Calculated properties

When NbVN₂ (space group Pmma) is calculated with vdW-DF-cx, the N(E) within ~0.4 eV of EF is 0.338 states/eV per atom.

When RuCoIr₂Si₈ (space group P2/m) (cell parameters taken from RuCoNi₂Si₈) is calculated with PBE, the N(E) within ~0.4 eV of EF is 0.351 states/eV per atom.

We ran LDA on TaTi₂NbSi₈ (space group Amm2) and found that its N(E) within ~0.4 eV of EF is 0.411 states/eV per atom.

When AgCuIn (space group Cm) ((001) in-plane biaxial strain of +1%) is calculated with PBEsol, the N(E) within ~0.4 eV of EF is 0.235 states/eV per atom, the strain energy is 0.783 meV atom⁻¹ and the mean biaxial stress (tension positive) is 0.677 GPa.

We ran r2SCAN+rVV10 on Y₂Ge₂Te₅ (space group P3m1) (P3m1-type order, 36% pairs of dissimilar atoms) and found that its N(E) within ~0.4 eV of EF is 0.195 states/eV per atom.

When WS3 (space group P6/mmm) (at 4 GPa) is calculated with r2SCAN, the N(E) within ~0.4 eV of EF is 0.482 states/eV per atom.

We ran r2SCAN on Nb₂O₂F₃ (space group C2/c) ((001) in-plane biaxial strain of +3%) (remark: doubtful) and found that its N(E) within ~0.4 eV of EF is 0.380 states/eV per atom.

When YBi₂ (space group Cmce) (cell parameters taken from LaBi₂) is calculated with PW91, the N(E) within ~0.4 eV of EF is 0.455 states/eV per atom.

We ran PBEsol on PtNiSi₂ (space group P2₁) ((001) in-plane biaxial strain of +3%) and found that its N(E) within ~0.4 eV of EF is 0.309 states/eV per atom and its mean biaxial stress (tension positive) is 4.757 GPa.

When In₃Cu₅O₄ (space group Cm) (at 7.5 GPa) is calculated with r2SCAN (remark: doubtful), the N(E) within ~0.4 eV of EF is 0.161 states/eV per atom.

We ran AM05 on Cu2FeTiSe4 (space group I-42m) and found that its N(E) within ~0.4 eV of EF is 0.604 states/eV per atom and its highest spin moment of any atom is 3.144 Bohr magnetons.

We ran PBE+D3(BJ) on SbTaC2 (space group P3m1) and found that its N(E) within ~0.4 eV of EF is 0.249 states/eV per atom.

When HfZr2N3 (space group P-3m1) is calculated with PBE, the N(E) within ~0.4 eV of EF is 0.270 states/eV per atom.

We ran PBE on Sc₂YN₃ (space group C2/m) and found that its N(E) within ~0.4 eV of EF is 0.037 states/eV per atom.

We ran PW91 on NbW₂MoSe₈ (space group P6̄m2) and found that its N(E) within ~0.4 eV of EF is 0.213 states/eV per atom.

We ran r2SCAN+D3(BJ) on NbSnReWS₈ (space group Pmm2) and found that its N(E) within ~0.4 eV of EF is 0.323 states/eV per atom.